Simulation summary

optB86b-vdW on r²SCAN geometries gives Be migration by the vacancy mechanism in Ir [Fm-3m] (on Ir's site, paired with a vacancy of Ir) (remark: not checked against measurements) a migration energy for three-dimensional diffusion of 1.69 eV, an energy of the highest solute–vacancy exchange transition state above the lowest-energy solute–vacancy pair of 0.22 eV and a solute–vacancy binding enthalpy at 0 K (positive when the pair is bound) of -0.09 eV.
r²SCAN+rVV10//rev-vdW-DF2 predicts that the reaction N2H4* → 2 NH2* on Ru(10-15) precovered with 0.6 cymene per nm² (1.69 nm² cell, cymene: p-cymene) (remark: the same calculation in rev-vdW-DF2 missed its lab check on clean surfaces' barriers; the search may have missed a lower arrangement of the layer; the clean surface's cell may differ in width) has an ETS(covered) − ETS(clean), both relative to the gas phase of 0.37 eV.
r²SCAN+rVV10 predicts that (0001)-oriented GaN with NH2 (θ = 0.75) and NH3 (θ = 0.25) preadsorbed on separate top Ga atoms, plus HF adsorbed at an areal density of 1.0 × 10¹⁴ cm⁻² (1.05 nm² slab cell) (remark: the polar slab has an unscreened field) has a valence band maximum of the slab's upper half relative to vacuum of -5.15 eV and a local LUMO energy in the slab's upper half (vacuum level as zero) of -1.64 eV.
r2SCAN gives a Zn atom (bonded to 4 O and 1 H; to 4 O without the defect; 2.02 Å from the defect) at interstitial H (charge -1; as H on metal; nearest metals Zn at 1.6 Å, Zn at 1.7 Å, Zn at 2.0 Å, Zn at 2.6 Å and Zn at 3.4 Å) in amorphous In-Zn oxide (In:Zn = 1:3) (remark: such values missed their lab check; a learned potential made the glass; usually not the lowest form at this charge) a ⁶⁷Zn NQCC (C_Q) of 15.4 MHz and an electric-field-gradient (EFG) asymmetry η of 0.13.
r2SCAN predicts that the point defect Ag(i) in Ni2Si (dinickel silicide) [#62] (remark: not checked against measurements; the whole cell distorts, so it may depend on the cell's size; it pushes an atom of Ni off its site) has a solution energy of Ag relative to bulk Ag of 4.80 eV.
ωB97M-V/SMD//B3LYP-D4 predicts that the aqueous cleavage of the Zn-O bond of Zn(OH)(H2O)2-OSn(OH)3 (a cluster model of an oxide of In, Ga, Zn or Sn, such as IGZO or ITO) by HF with H3O⁺ (3 further explicit waters, etchant at 1 mol/L, its parts already together, a path on which the metal first binds the new group) (remark: this method missed its lab check; includes the metal's uptake of water; the metal may hold too few waters; forms with a further bridge, which can be much lower, were left out) has an electronic energy ΔE of the product complex referenced to the free reactants of -228.3 kJ/mol.
HSE06 gives substitutional Si on the C site near the SiO2/4H-SiC(1-100) interface (a-SiO2 side, 0.2 Å from interface 2, local coordination 1 O + 3 Si) (remark: one site in one model) a net spin moment of the cell at charge -2 of 0.00 Bohr magnetons, a shortest bond length of the Si atom, to O, charge state -2 of 1.745 Å and a q_IAO(Si), charge state -2 of 0.08 e.
DD-PBE0 on HSE06 geometries gives the V(In)-O(P) associate in InP (indium phosphide) (charge -1, spin 1/2, about Cs symmetry, nucleus: P with 3 In at 2.55 Å, with the most spin) an integrated spin magnetization in the atom's Voronoi volume of 0.686 electrons.
harmonic transition-state theory on optB88-vdW//rev-vdW-DF2 predicts that HCOOH* dissociation into HCO* and OH* on Mo(110) with 4.5 preadsorbed N(CH3)2 per nm² (slab cell with a surface area of 1.12 nm²) (remark: the same calculation in rev-vdW-DF2 missed its lab check on clean surfaces' barriers; the layer rearranges into a higher form than its reference, and a lower one may exist) has a decadic logarithm of the forward rate coefficient in s⁻¹ at 200 °C of 7.9, a decadic logarithm of the forward rate coefficient in s⁻¹ at 300 °C of 8.7, a decadic logarithm of the forward rate coefficient in s⁻¹ at 400 °C of 9.3 and a log10(k_rev/s⁻¹) at 300 °C, per site at unit coverages of -2.8.
harmonic transition-state theory on RPBE//rev-vdW-DF2 gives the reaction Rh(Me-amd)(CO)2* → Rh(CO)2* + Me-amd* on Rh(111) precovered with 10.2 O per nm² (1.57 nm² cell, Me-amd: N,N'-dimethylacetamidinate) (remark: DFT didn't follow the whole path; may be too fast, as any rise to the separated fragments isn't counted; the reactant is unbound in this method, so this means little) a decadic logarithm of the forward rate coefficient in s⁻¹ at 200 °C of 2.0, a decadic logarithm of the forward rate coefficient in s⁻¹ at 300 °C of 3.9 and a decadic logarithm of the forward rate coefficient in s⁻¹ at 400 °C of 5.2.
r²SCAN-D4/SMD//B3LYP-D4 with no outer waters gives the aqueous conversion of [Ni(NH3)4(H2O)2]³⁺ (octahedral, doublet) to [Ni(NH3)4(H2O)2]³⁺ (octahedral, quartet) (remark: not checked against measurements) a standard-state Gibbs free energy change (25 °C) of 123.2 kJ/mol.
r²SCAN+rVV10 gives the etch step (*O)3SiCl + HCl(g) + H2O(g) → (*O)2SiCl2 + *OH + H2O(g) (HCl breaking the Si-O back bond, with H2O as the proton's relay) on (101)-oriented α-cristobalite SiO2 with 4.9 single surface silanol groups per square nanometer (A_cell = 1.63 nm²) a position of the slab's highest occupied electronic level after the step and loss of any gaseous product (vacuum level set to zero) of -8.03 eV, a slab LUMO energy vs. vacuum after reaction, with any gas-phase product removed of -1.64 eV and a Δμ⊥ per cell (outward positive, post-step minus pre-step surface, any gas product gone) of 0.01 e Å.
HSE06 gives an O vacancy with added H near the interface of amorphous ZrO2 on amorphous Al2O3 (5.2 Å into the amorphous Al2O3 from interface 1) (remark: one site in one model; a metastable level; the glass itself may hold the carrier; the passivant doesn't stay bonded at the defect; a nearby site is lower; a lower state of another sort isn't counted; includes a wider rearrangement of the stack; its depth differs with its charge; this method missed its lab check) a thermodynamic transition level ε(+3/+2) relative to the valence band maximum of amorphous ZrO2 of 4.68 eV.
rev-vdW-DF2 gives AlH2I on Al-terminated D0₂₃-ZrAl3(110) (remark: this method missed its lab check on binding energies) a harmonic ΔG_ads at 200 °C, 10 Pa of -0.97 eV, a harmonic ΔG_ads at 300 °C, 10 Pa of -0.70 eV and a harmonic ΔG_ads at 400 °C, 10 Pa of -0.43 eV.
r²SCAN with HSE06 band edges gives Nb on Al's site in Ga7AlAs8 [F-43m] (an ordered alloy, in the growth that favours it most, with chemical potentials relative to the elements of -1.35 eV for Nb and -1.01 eV for Al) (remark: the defect may not keep this charge in a larger cell; not checked against measurements) a formation energy (charge -1, Fermi level at VBM) of 4.23 eV.
RPBE ΔSCF on r²SCAN+rVV10 geometries predicts that a Zr atom (in Cl3Zr; bonded to 3 Cl, and to 3 N of the surface) of the adsorbed product of the step N-H* + ZrCl4 → N-ZrCl3* + HCl on fully NH-covered TiN(111), with NH on the N sites that continue the bulk lattice (surface concentration Γ = 1.08 nm⁻²) (remark: not checked against measurements; an idealized termination; the product may have lower forms; less sure for a transition metal in a compound) has an EB(Zr 3d5/2) + Φ(adsorbate-free surface) − EB(Zr 3d5/2 of Zr bonded to 4 Cl in gas-phase ZrCl4) of -5.71 eV.
RPBE ΔSCF on r²SCAN+rVV10 geometries gives a surface Ta atom (bonded to 5 N, and to C of the adsorbate; 0.5 Å below the adsorbate-free surface's top heavy atom; one of 2 alike) beside intact adsorbed pyrrole on uncovered, distorted (100) face of TaN in its cubic phase (surface concentration Γ = 0.65 nm⁻²) (remark: its lab check passed, but had no case like this; the thin slab distorts; the surface is metastable, as it has a lower form; the slab is probably too thin, so it may be 0.4 eV off; its calibration, in a metal, may not carry over) a Ta 4f7/2 binding energy (referenced to the Fermi level, calibrated to one measured line) of 23.58 eV.
r²SCAN+rVV10 on rescaled rev-vdW-DF2 geometries gives outward diffusion of P at the Si/Ti-terminated Ti5Si3(0001) surface (2.1 P atoms/nm², from its most stable site up to 2.15 Å deep to that on the surface) (remark: not checked against measurements; the slab may have a lower magnetic state) an overall energy barrier without zero-point correction of 2.92 eV.
HSE06+D3(BJ)//r²SCAN+rVV10 predicts that the Zn_n cluster (n = 6) on a 4H-SiC(0001) slab with all top Si atoms singly H-terminated (no reaction with the surface) (remark: the same calculation in r2SCAN+rVV10 missed its lab check; a larger cell may hold a lower, longer shape) has an E(heaped or upright) − E(flat-lying) of 0.09 eV.
RPBE+D4 predicts that diffusion of the interstitial C in bulk θ-CuAl2 (remark: the same calculation in r2SCAN missed its lab check) has an activation barrier for migration of 0.87 eV.
LAK on r²SCAN geometries gives a Ga atom (bonded to 5 O; 3.53 Å from the defect) at an O vacancy holding one H (charge -1; as H on metal; the missing O was bonded to 1 In, 2 Ga and 1 Zn; nearest metals In at 1.6 Å, Ga at 2.0 Å, Ga at 2.1 Å, Zn at 2.7 Å and Ga at 3.5 Å) in amorphous multicomponent oxide with In, Ga and Zn cations in a mole ratio of 2:3:1 (remark: such values missed their lab check; a learned potential made the glass; it may ionize in a larger cell; metals trap two of the electrons, and in HSE06 such forms are almost never as stable as charge +1) a gallium-71 quadrupolar coupling C_Q of 8.6 MHz.
optB86b-vdW on r²SCAN geometries gives Ag diffusing by the vacancy mechanism in RuTi [#221] (substitutional on the Ti site, paired with V_Ti) (remark: not checked against measurements; an upper bound; activation energies built on it missed their lab check) a migration energy for three-dimensional diffusion of 2.54 eV and an energy of the highest solute–vacancy exchange transition state above the lowest-energy solute–vacancy pair of 2.37 eV.
r²SCAN+rVV10 predicts that CF2 adsorbed on the clean TiC(100) surface (not dissociated, surface concentration 0.82E14 cm-2) has a slab deformation energy of 0.22 eV, a distortion energy of the adsorbate, E_dist,ads of 0.56 eV, an adsorbate-surface interaction energy relative to the deformed fragments of -3.35 eV, a nonlocal dispersion contribution to the adsorption energy of -0.22 eV, a change in vibrational zero-point energy (ZPE) due to adsorption of 0.06 eV and a maximum adsorbate vibrational wavenumber (harmonic approximation) of 1114 cm⁻¹.
r²SCAN+rVV10 predicts that one NH3 molecule in amorphous GeS2 (at one cell's lowest site, centred 2.55 Å from the nearest atom of the undisturbed glass, closest contact N to Ge 2.00 Å) (remark: not checked against measurements; a learned potential made the glass) has a solution energy (relative to the free gas, negative if bound) of -1.95 eV and a ZPE correction to E_sol of 0.12 eV.
r²SCAN+rVV10 predicts that a ferroelectric Pca2_1 Hf0.5Zr0.5O2(001) film sandwiched between W(110) electrodes under short-circuit conditions (8 cation planes thick, ordered alloy, bcc W strained to fit the film, abrupt single-domain model, polarization counted from cubic fluorite, with V in place of all the outermost cations and 1/2 O added for each outermost cation at its top interface, at the bottom electrode) (remark: this method missed its lab check; sensitive to spin; includes any change in the interface's bonding) has an electron barrier with polarization pointing away from the electrode minus that with it pointing toward the electrode of -0.40 eV and an eff. screening length of -0.030 Å.
LDA on r²SCAN+rVV10 geometries gives a free-standing (11-20) film of 10 cation layers cut from wurtzite (P63mc) ZnO (with 1 × (O replaced by 2 Cl) on each face per 29 Å² cell) (remark: not checked against measurements) a surface formation energy (mean of both faces, relative to the crystal and free HCl and H2O at 0 K) of 0.08 J m-2, an energy relative to the bulk wurtzite (P63mc) phase and free HCl and H2O at 0 K of 14.3 meV per cation, an E_sub per substitution of 2 Cl for one O on the pristine slab, using HCl and producing H2O (negative when energetically favoured) of -2.071 eV and a vacuum-level difference ΔE_vac between the two sides (absolute value) of 0.01 eV.
(RPA+rSE)@PBEsol//r²SCAN+rVV10 predicts that the reaction O(surface) + 2 HF(g) → 2 F(surface) + H2O(g) on rearranged form of fluorinated α-Al2O3(1-102), with terminal F and bridging F, after replacing 3.3 O per nm² by 2 F each (1.22 nm² slab cell) (remark: not checked against measurements; a rebuilt layer, which a real surface needn't reach) has a mean reaction energy between zero coverage and this coverage of -1.76 eV.
r²SCAN with a full core hole predicts that an O atom (neighbours Ga at 1.86 Å (which has 5 O), Zn at 1.87 Å (4 O), Zn at 1.91 Å (4 O); 2.98 Å from the defect) at an O vacancy (charge +2; the missing O was bonded to 1 Ga and 3 Zn; nearest metals Zn at 1.7 Å, Ga at 2.3 Å, Ga at 2.6 Å, Zn at 2.8 Å and Zn at 2.8 Å) in amorphous multicomponent oxide with In, Ga and Zn cations in a mole ratio of 1:3:6 (broadening of 1 eV, energy axis shifted so the ZnO peak matches experiment) (remark: such values missed their lab check; a learned potential made the glass; includes a lasting rearrangement of the glass) has an O K-edge absorption threshold (taken at a cross-section of 0.25 Mb) of 531.87 eV, an O K-edge XAS centroid (528–548 eV) of 539.00 eV, an energy position of peak 1 of 2 in the O K-edge X-ray absorption near-edge structure of 534.7 eV and an energy position of oxygen K-edge XANES peak 2 of 2 of 541.2 eV.
r2SCAN predicts that H interstitial in amorphous In-Si-Zn-O (In:Si:Zn = 3:1:2) (remark: a learned potential made the glass; not checked against measurements; some of its traps are shallow in r2SCAN, and may ionise in a larger cell) has a standard deviation across sites of the energy of a hydroxyl next to two trapped electrons relative to the hydride in charge state -1 of 0.35 eV.
CCSD(T)//ωB97X-D3(BJ) predicts that dissociative electron attachment to gas-phase MoCl5(SH) producing MoCl5⁻ and SH (remark: not checked against measurements; some of this molecule's thresholds have a large triples correction) has a thermodynamic threshold energy at 0 K of -3.35 eV.
RPBE on rescaled PBEsol geometries gives a suspended 1 nm diameter [100]-oriented nanowire of Ni (nickel) [#225] (periodic cell of 26 atoms, current parallel to the wire, at 300 K) (remark: not checked against measurements; a lower magnetic state may have been missed) a G_ball (ΔEF = -0.2 eV) of 12.2 G₀, a G_ball (ΔEF = -0.1 eV) of 12.1 G₀, a G_ball (ΔEF = +0.1 eV) of 12.2 G₀ and a G_ball (ΔEF = +0.2 eV) of 11.9 G₀.
r2SCAN gives an O interstitial near the Al2O3/GaN(0001) interface (0.0 Å into the GaN from interface 2, the N face, (000-1), of GaN against Al2O3, bonded to 3 Ga at charge +2, bonded to 3 Al at charge -2) (remark: one site in one model; includes a wider rearrangement of the stack; the defect moves or rebonds away from this site; its depth differs with its charge; the same calculation in HSE06 missed its lab check) an effective U for charge state +1 of -0.76 eV.